Compound & System & Method & Remark & Result \\
\hline
an N vacancy near the interface of Si4O5N2 on Si(001) & 1.9 Å into the amorphous Si4O5N2 from interface 2, at a site bonded to 3 Si & TASK & one site in one model; one charge is only metastable; a lower state of another sort isn't counted; the same calculation in HSE06 missed its lab check & 0/-1 CTL with respect to the VBM of Si 1.30 eV \\
interstitial H defect in the near-interface region of model 2 of the SiO$_{2}$/Si(001) stack & 0.1 Å into Si, measured from interface 2, 2 Si bonds (q = +1), 1 Si bonds (q = -1) & r2SCAN & one site in one model; the same calculation in HSE06 missed its lab check & +1/0 CTL with respect to the VBM of Si 0.34 eV \\